First-principles data

Compound	Symmetry	System	Method	Remark	Result
Fe6Co4NiPd	C2/m	-	rVV10	doubtful: it includes the strain energy of another functional's geometry	heat of formation 0.06 eV atom⁻¹
Cs3Au2Cl2Br3	#139	-	r2SCAN	doubtful	directionally averaged hole effective mass (harmonic mean) 2.246 m_0
AgCuBr6	#148	-	HISS	doubtful: a missing or small moment may come from starting with too little spin, or none	N(E) within ~0.2 eV of EF 0.447 states/eV per atom
Ga2AlNAs2	P3m1	on the lattice of In2AlNAs2	PBEsol	-	minimum optical phonon frequency ω_min at the Γ point (imaginary modes negative) 51.81 1/cm